DFT results

- clean monoclinic ZrO$_{2}$(-111) surface, surface Zr atom (bonded to 6 O, and to S of the adsorbate; 1.1 Å below the adsorbate-free surface's top heavy atom) beside intact adsorbed EtSH, surface coverage 0.75 nm⁻²: r2SCAN ΔSCF on r2SCAN+rVV10 geometries (remark: its lab check passed, but had no case like this; its calibration, in a metal, may not carry over; less sure for a transition metal in a compound) Zr 3d5/2 BE (vs. E$_{vac}$ of the adsorbate-free surface, one-point calibration to experiment) 186.82 eV
- amorphous SiO$_{2}$ bearing 4.1 silicon-bound CH$_{3}$ groups per square nanometer, Zr atom (in a molecule with no bond to the surface; bonded to 3 N and 5 C) of intact adsorbed ZrCp(NMe2)3, surface coverage 0.69 nm⁻²: PBEsol ΔSCF on r2SCAN+rVV10 geometries (remark: its lab check passed, but had no case like this; one small patch, and a learned potential made the glass; its calibration, in a metal, may not carry over; less sure for a transition metal in a compound) Zr 3d5/2 BE (vs. E$_{vac}$ of the adsorbate-free surface, one-point calibration to experiment) 184.46 eV
- Si$_{3}$N$_{4}$(0001) (β phase, NH$_{2}$: 6.0 nm⁻², NH: 6.0 nm⁻²), Zr atom (in C4H14N3Zr; bonded to 3 N, and to 2 N of the surface) of the adsorbed product of the step N-Zr(NMe2)3* + NH3 → N-Zr(NH2)(NMe2)2* + HNMe2 (earlier: Zr(NMe2)4 binds at N-H and loses NMe2 as HNMe2), surface coverage 0.67 nm⁻²: HSE06 ΔSCF on r2SCAN+rVV10 geometries (remark: its lab check passed, but had no case like this; its calibration, in a metal, may not carry over; the product may have lower forms; less sure for a transition metal in a compound) Zr 3d5/2 BE (vs. E$_{vac}$ of the adsorbate-free surface, one-point calibration to experiment) 184.14 eV